{"compound": "amorphous Ir₆₅Ta₃₅ (a-Ir₆₅Ta₃₅)", "system": "melt-quenched", "method": "LDA on PBEsol geometries", "remark": "a learned potential made the glass", "density of states at the Fermi level [states/(eV atom)]": 0.63}
{"compound": "orthorhombic NiSi", "space_group": "Pnma, No. 62", "system": "Hf randomly substituted for Si, 12.0 per 100 lattice sites, or 24% of the Si sites", "method": "r2SCAN on PBEsol geometries", "remark": "the lattice partly rebuilt itself on relaxing; a cell changed shape, which a film might not allow; not fully relaxed", "density of states at the Fermi level [states/(eV atom)]": 0.38}
{"compound": "cubic NiAl", "space_group": "Pm3̄m, No. 221", "system": "Pd randomly substituted for Ni, 25.0 per 100 lattice sites, or 50% of the Ni sites", "method": "PBEsol", "density of states at the Fermi level [states/(eV atom)]": 0.35}
{"compound": "tetragonal Os₂Al₃", "space_group": "I4/mmm, No. 139", "system": "free-standing (110) slab, 0.88 nm thick,, 4 atomic layers", "method": "PBEsol on rescaled r2SCAN geometries", "density of states at the Fermi level [states/(eV atom)]": 0.855}
{"compound": "tetragonal CuAl₂", "space_group": "I4/mcm, No. 140", "system": "free-standing (100) slab, 1.1 nm thick,, 11 atomic layers, both faces Al-terminated and cut 1.09 Å above the next Al layer, with 3.5 Cl atoms/nm² adsorbed in an ordered layer on the top face", "method": "PBEsol on rescaled r2SCAN geometries", "remark": "partly reconstructed from the ideal cut", "density of states at the Fermi level (per atom of the conductor) [states/(eV atom)]": 0.356}
{"compound": "cubic Al", "space_group": "Fm3̄m, No. 225", "system": "Pd randomly substituted for Al, 12.0 per 100 lattice sites", "method": "r2SCAN on PBEsol geometries", "density of states at the Fermi level [states/(eV atom)]": 0.35}
{"compound": "cubic Mo", "space_group": "Im3̄m, No. 229", "system": "F randomly substituted for Mo, 3.0 per 100 lattice sites", "method": "LDA on PBEsol geometries", "remark": "many defects may have changed form on relaxing", "density of states at the Fermi level [states/(eV atom)]": 0.60}
{"compound": "cubic OsSi", "space_group": "Pm3̄m, No. 221", "system": "free-standing [110] nanowire (d = 0.97 nm), 24 atoms per repeat, as Os12Si12", "method": "r2SCAN", "density of states at the Fermi level [states/(eV atom)]": 0.304}
{"compound": "hexagonal Os", "space_group": "P6₃/mmc, No. 194", "system": "free-standing (112̄0) slab, 3.01 nm thick,, 22 atomic layers", "method": "r2SCAN", "remark": "magnetic here, unlike the bulk, perhaps spuriously; functionals differ widely on its moments", "density of states at the Fermi level [states/(eV atom)]": 0.701}
{"compound": "orthorhombic TiSi₂", "space_group": "Fddd, No. 70", "system": "free-standing (010) slab, 1.24 nm thick,, with a the shortest axis and c the longest, 18 atomic layers, both faces Si-terminated and cut 0.72 Å above the next Ti layer, with 4.9 O atoms/nm² adsorbed in an ordered layer on the top face", "method": "r2SCAN", "density of states at the Fermi level (per atom of the conductor) [states/(eV atom)]": 0.376}
{"compound": "hexagonal Ti", "space_group": "P6₃/mmc, No. 194", "system": "free-standing (0001) slab, 1.86 nm thick,, 8 atomic layers", "method": "r2SCAN", "remark": "magnetic here, unlike the bulk, perhaps spuriously; functionals differ widely on its moments", "density of states at the Fermi level [states/(eV atom)]": 0.813}
{"compound": "cubic Cu", "space_group": "Fm3̄m, No. 225", "system": "Re randomly substituted for Cu, 12.0 per 100 lattice sites", "method": "PBEsol", "density of states at the Fermi level [states/(eV atom)]": 0.48}
{"compound": "tetragonal Al₃Hf", "space_group": "I4/mmm, No. 139", "system": "free-standing [001] nanowire (d = 0.94 nm), D022 structure, 36 atoms per repeat, as Al27Hf9", "method": "RPBE on rescaled r2SCAN geometries", "remark": "partly reconstructed from the ideal cut; a lower structure may have been missed", "density of states at the Fermi level [states/(eV atom)]": 0.548}
{"compound": "hexagonal Co", "space_group": "P6₃/mmc, No. 194", "system": "free-standing (0001) slab, 0.79 nm thick,, 4 atomic layers, with 9.6 H atoms/nm² adsorbed in an ordered layer on the top face", "method": "RPBE on rescaled PBEsol geometries", "density of states at the Fermi level (per atom of the conductor) [states/(eV atom)]": 1.11}
{"compound": "amorphous Ta₅₄Ti₃₆N₁₀ (a-Ta₅₄Ti₃₆N₁₀)", "system": "melt-quenched", "method": "LDA on PBEsol geometries", "remark": "a learned potential made the glass", "density of states at the Fermi level [states/(eV atom)]": 0.98}
{"compound": "amorphous Ru₃₆Ta₅₄N₁₀ (a-Ru₃₆Ta₅₄N₁₀)", "system": "melt-quenched", "method": "LDA on PBEsol geometries", "remark": "a learned potential made the glass", "density of states at the Fermi level [states/(eV atom)]": 0.71}
{"compound": "hexagonal Ti₅Si₃", "space_group": "P6₃/mcm, No. 193", "system": "Ti lattice sites left vacant at random, 6.2 per 100 lattice sites, or 10% of the Ti sites, begun with parallel moments", "method": "LDA on PBEsol geometries", "remark": "relaxed without spin", "density of states at the Fermi level [states/(eV atom)]": 0.64}
{"compound": "orthorhombic TiSi", "space_group": "Pnma, No. 62", "system": "F randomly substituted for Si, 6.2 per 100 lattice sites, or 12% of the Si sites", "method": "r2SCAN on PBEsol geometries", "remark": "many defects may have changed form on relaxing", "density of states at the Fermi level [states/(eV atom)]": 0.44}
{"compound": "Ta", "space_group": "Im-3m", "system": "randomly placed Sb atoms on Ta sites, 12.0 per 100 lattice sites", "method": "r2SCAN on PBEsol geometries", "density of states at the Fermi level [states/(eV atom)]": 0.87}
{"compound": "cubic Nb", "space_group": "Im3̄m, No. 229", "system": "carbon atoms inserted at random interstitial positions, 6.0 per 100 lattice sites", "method": "r2SCAN on PBEsol geometries", "density of states at the Fermi level [states/(eV atom)]": 1.1}
{"compound": "tetragonal MoSi₂", "space_group": "I4/mmm, No. 139", "system": "free-standing (101) slab, 1.19 nm thick,, 12 atomic layers, both faces Si-terminated and cut 0.99 Å above the next Mo layer, with 7.4 O atoms/nm² adsorbed in an ordered layer on the top face", "method": "r2SCAN", "density of states at the Fermi level (per atom of the conductor) [states/(eV atom)]": 0.599}
{"compound": "hexagonal WC", "space_group": "P6̄m2, No. 187", "system": "Ru randomly substituted for W, 11.8 per 100 lattice sites, or 24% of the W sites", "method": "LDA on PBEsol geometries", "density of states at the Fermi level [states/(eV atom)]": 0.27}
{"compound": "cubic W", "space_group": "Im3̄m, No. 229", "system": "Br randomly substituted for W, 3.0 per 100 lattice sites", "method": "PBEsol", "density of states at the Fermi level [states/(eV atom)]": 0.43}
{"compound": "tetragonal TiAl", "space_group": "P4/mmm, No. 123", "system": "oxygen atoms inserted at random interstitial positions, 5.9 per 100 lattice sites", "method": "LDA on PBEsol geometries", "density of states at the Fermi level [states/(eV atom)]": 0.80}
{"compound": "amorphous Ta₅₄N₃₆O₁₀ (a-Ta₅₄N₃₆O₁₀)", "system": "melt-quenched", "method": "LDA on PBEsol geometries", "remark": "a learned potential made the glass", "density of states at the Fermi level [states/(eV atom)]": 0.38}
{"compound": "cubic Ni", "space_group": "Fm3̄m, No. 225", "system": "free-standing (100) slab, 1.21 nm thick,, 7 atomic layers", "method": "PBEsol", "density of states at the Fermi level [states/(eV atom)]": 1.64}
{"compound": "amorphous Ti₃₆Si₅₄O₁₀ (a-Ti₃₆Si₅₄O₁₀)", "system": "melt-quenched", "method": "LDA on PBEsol geometries", "remark": "not fully relaxed; a learned potential made the glass", "density of states at the Fermi level [states/(eV atom)]": 0.52}
{"compound": "PdSi", "space_group": "Pnma", "system": "free-standing 0.61 nm diameter [001] nanowire, 12 atoms per repeat, as Pd6Si6", "method": "RPBE on rescaled r2SCAN geometries", "density of states at the Fermi level [states/(eV atom)]": 0.655}
{"compound": "TiN", "space_group": "Fm-3m", "system": "free-standing 1.06 nm thick (100) film, 5 atomic layers, with 5.6 N atoms/nm² adsorbed in an ordered layer on the top face", "method": "PBEsol on rescaled r2SCAN geometries", "density of states at the Fermi level (per atom of the conductor) [states/(eV atom)]": 0.380}